Simulation summary

## K2PuBr2Cl4 in C2/m
r2SCAN+U results
energy of formation: -2.05 eV/atom

## Na3ZnH5 in I4/mcm, tetragonal
r2SCAN meta-GGA results
energy of formation: -0.24 eV/atom

## Ba3YSe4 in Cmmm, orthorhombic
r2SCAN+rVV10 results
energy of formation: -2.26 eV/atom

## K2Mo3As4O20 in C2/c, monoclinic
r2SCAN meta-GGA results
energy of formation: -1.74 eV/atom

## C18H20N2S2 in P-1
r2SCAN+rVV10 results
energy of formation: -0.01 eV/atom

## MgRhB in P6_222, hexagonal
r2SCAN meta-GGA results
energy of formation: -0.50 eV/atom

## Hg4SiSe6 in Cc
r2SCAN+rVV10 results
energy of formation: -0.32 eV/atom

## Cr32N3 in P2/m, monoclinic
r2SCAN meta-GGA results
energy of formation: -0.06 eV/atom

## Sc2HfCo in Pnma, orthorhombic
r2SCAN meta-GGA results
energy of formation: -0.11 eV/atom

## Ni3Pt4Si in I4/mmm, tetragonal
r2SCAN meta-GGA results
energy of formation: -0.29 eV/atom

## Sc3CoRu2Sn3 in P-62m, hexagonal
r2SCAN meta-GGA results
energy of formation: -0.53 eV/atom

## C7H5LaO7S in P-1, triclinic
r2SCAN+rVV10 results
energy of formation: -1.05 eV/atom